| Formula | Symmetry | Functional | Result |
|---|---|---|---|
| SrCu4Si2 | Cmmm | r²SCAN | reflectance (450 nm) 45 %; reflectance (550 nm) 49 %; reflectance (633 nm) 56 %; reflectance (650 nm) 56 % |
| TiFePt2 | P4/mmm | r²SCAN | net moment 0.49 μB/atom |
| ZnGa2Al2 | Ibam | r²SCAN | electrons per atom (filled shells, Al 3p) 2.2; band centre from the Fermi level (filled shells, Al 3p) -3.98 eV |
| RuIr6Cu | P4/mmm | r²SCAN | colour CIELAB (L*) 90; colour CIELAB (a*) 1; colour CIELAB (b*) 1; colour CIELAB (C*) 2 |